HSE06 on r2SCAN geometries run on amorphous In-Ga-Zn oxide (In:Ga:Zn = 1:3:2), Zn atom (bonded to 4 O at 1.92 to 2.01 Å), defect-free, quenched sample 4 (remark: such values missed their lab check; a learned potential made the glass) finished: zinc-67 quadrupolar coupling C_Q = 15.3 MHz
DFT-r2SCAN run on low-density a-InGaZnO4 (ρ = 5.24 g/cm³), Zn atom (bonded to 4 O; 2.37 Å from the defect) at interstitial H (charge -1; as H on metal; nearest metals Ga at 1.6 Å, Zn at 2.4 Å, Zn at 2.4 Å, Zn at 2.8 Å and In at 3.0 Å) (remark: such values missed their lab check; a learned potential made the glass; usually not the lowest form at this charge) finished: zinc-67 quadrupolar coupling C_Q = -24.3 MHz, asymmetry parameter η of the electric field gradient tensor = 0.41
r2SCAN with semicore states run on a-InGaZnO (In:Ga:Zn = 1:3:6), Zn atom (bonded to 4 O at 1.88 to 2.12 Å), defect-free, quenched sample 2 (remark: such values missed their lab check; a learned potential made the glass; the sign means little, as η is near 1) finished: zinc-67 quadrupolar coupling C_Q = 28.3 MHz
HSE06 on r2SCAN geometries run on amorphous gallium-zinc oxide (1:1 Ga:Zn), Zn atom (bonded to 3 O; to 4 O without the defect; 2.75 Å from the defect) at an O vacancy (charge 0; the missing O was bonded to 2 Ga and 2 Zn; nearest metals Ga at 1.4 Å, Ga at 1.6 Å, Zn at 2.3 Å, Zn at 2.8 Å and Zn at 2.9 Å) (remark: such values missed their lab check; a learned potential made the glass) finished: zinc-67 quadrupolar coupling C_Q = 48.1 MHz